tetragonal LaCeSe2F2 (P4mm)
functional: r2SCAN meta-GGA
effective density of states in the valence band at 300 K: 2.6e+20 per cm³
splitting between the top valence band and the next same-spin band: 0.96 eV
energy offset to the valence-band maximum of the other spin channel: 0.94 eV

Tl3LaNp2Se6 (C2/m)
functional: r2SCAN+rVV10
effective density of states in the valence band at 300 K: 4.5e+19 per cm³
splitting between the top valence band and the next same-spin band: 0.01 eV
energy offset to the valence-band maximum of the other spin channel: 0.71 eV

RbCeIn2I6 (R3)
functional: r2SCAN+U
effective density of states in the valence band at 300 K: 1.7e+19 per cm³
splitting between the top valence band and the next same-spin band: 0.45 eV
energy offset to the valence-band maximum of the other spin channel: 0.01 eV

rhombohedral Mg2In3TiS8 (R-3m)
functional: r2SCAN meta-GGA
effective density of states in the valence band at 300 K: 5.4e+20 per cm³
splitting between the top valence band and the next same-spin band: 1.32 eV
energy offset to the valence-band maximum of the other spin channel: 1.30 eV

TlPb2NpBr8 (P2/m)
functional: r2SCAN+rVV10
effective density of states in the valence band at 300 K: 6.3e+20 per cm³
splitting between the top valence band and the next same-spin band: 0.05 eV
energy offset to the valence-band maximum of the other spin channel: 1.02 eV

tetragonal Gd2TiMoO8 (I-4)
functional: r2SCAN meta-GGA
effective density of states in the valence band at 300 K: 8e+20 per cm³
splitting between the top valence band and the next same-spin band: 0.00 eV
energy offset to the valence-band maximum of the other spin channel: 0.00 eV

orthorhombic MgNiSnO(PO4)2 (Pnma)
functional: r2SCAN+U
effective density of states in the valence band at 300 K: 1.7e+20 per cm³
splitting between the top valence band and the next same-spin band: 0.00 eV
energy offset to the valence-band maximum of the other spin channel: 0.64 eV

K4U3MoO12 (I4/mmm)
functional: r2SCAN+U
effective density of states in the valence band at 300 K: 1.9e+21 per cm³
splitting between the top valence band and the next same-spin band: 0.00 eV
energy offset to the valence-band maximum of the other spin channel: 1.27 eV

rhombohedral Gd3BiSn4O14 (R-3m)
functional: r2SCAN meta-GGA
effective density of states in the valence band at 300 K: 2.2e+20 per cm³
splitting between the top valence band and the next same-spin band: 0.10 eV
energy offset to the valence-band maximum of the other spin channel: 0.05 eV

triclinic Eu3AuO6 (P-1)
functional: r2SCAN meta-GGA
effective density of states in the valence band at 300 K: 1.2e+20 per cm³
splitting between the top valence band and the next same-spin band: 0.04 eV
energy offset to the valence-band maximum of the other spin channel: 0.68 eV

orthorhombic La3EuO4Cl4 (Pmm2)
functional: r2SCAN meta-GGA
effective density of states in the valence band at 300 K: 1.1e+20 per cm³
splitting between the top valence band and the next same-spin band: 0.03 eV
energy offset to the valence-band maximum of the other spin channel: 0.34 eV

La3EuZr4O14 (R-3m)
functional: r2SCAN meta-GGA
effective density of states in the valence band at 300 K: 5e+20 per cm³
splitting between the top valence band and the next same-spin band: 0.08 eV
energy offset to the valence-band maximum of the other spin channel: 0.22 eV